{"formula": "barium cobalt vanadium oxide BaCoV₂O₈", "sg": "P-3, trigonal", "xc": "r2SCAN+SOC", "magnetic anisotropy constant [MJ/m³]": 0.0003, "magnetic anisotropy energy [meV per magnetic atom]": 0.0003, "spin magnetisation [T]": 0.07}
{"formula": "cesium sodium thorium selenide Cs₂Na₂ThSe₄", "sg": "C2/m, monoclinic", "xc": "r2SCAN+rVV10", "electron effective mass [electron masses]": 0.87}
{"formula": "VFe4", "sg": "I4/m", "xc": "r²SCAN", "field gradient Vzz (V) [×10²¹ V/m²]": 0.84, "field gradient's asymmetry (V)": 0.00, "quadrupole coupling size (V) [MHz]": 1.05, "highest NQR line (V) [MHz]": 0.226, "field gradient Vzz (Fe) [×10²¹ V/m²]": 1.83, "field gradient's asymmetry (Fe)": 0.88}
{"formula": "Cs₂SnAs₂O₆", "sg": "P-3m1, trigonal", "xc": "r²SCAN", "distance to the next valence band [eV]": 0.00}